Calculated properties

According to SOGGA, AsCuLiNa (space group Ama2, No. 40) (remark: doubtful: the gap is so narrow that the bands may be inverted) has a hole conductivity effective mass (directional harmonic mean) of 0.372 m0.
At the optB88-vdW level, Bi2Ca2O8PSb (space group Cm, No. 8) (remark: doubtful) shows a hole conductivity effective mass (directional harmonic mean) of 2.655 m0.
At the r2SCAN meta-GGA level, PtSe6Sn2 (space group P-31m, No. 162) shows a hole conductivity effective mass (directional harmonic mean) of 0.382 m0.
According to rVV10, S4ScTl5 (space group C2/m, No. 12) (remark: doubtful: the gap is so narrow that the bands may be inverted) has a hole conductivity effective mass (directional harmonic mean) of 0.445 m0.
At the vdW-DF-cx level, LuO3Sc (space group P63/mmc, No. 194) (remark: doubtful) shows a hole conductivity effective mass (directional harmonic mean) of 0.869 m0.
At the rVV10 level, Bi2BrIO2 (space group P4mm, No. 99) shows a hole conductivity effective mass (directional harmonic mean) of 0.728 m0, a polycrystalline shear modulus in the Voigt-Reuss-Hill approximation of 21.83 GPa, a VRH Young's modulus of 55.21 GPa, an elastic constant C11 of 105.4 GPa and an elastic constant C12 of 47.93 GPa.
At the BEEF-vdW level, Ge3Se8Sn (space group C2, No. 5) shows a hole conductivity effective mass (directional harmonic mean) of 0.552 m0.
According to DFT (PBEsol), Br2Cl4KRbZr (space group I-4, No. 82) (remark: doubtful) has a hole conductivity effective mass (directional harmonic mean) of 2.072 m0.
According to LDA+U, KRbMnF5 (space group Pmmm) (remark: doubtful) has a hole conductivity effective mass (directional harmonic mean) of 1.482 m0.
At the BEEF-vdW level, Hf3S10Ti2 (space group C2/m, No. 12) shows a hole conductivity effective mass (directional harmonic mean) of 0.724 m0.
At the DFT (PBEsol) level, AlGa2N4P2Sc3 (space group Cm, No. 8) (remark: doubtful) shows a hole conductivity effective mass (directional harmonic mean) of 1.538 m0.
At the r2SCAN meta-GGA level, ClFRb (space group I4/mmm, No. 139) (remark: doubtful) shows a hole conductivity effective mass (directional harmonic mean) of 3.676 m0.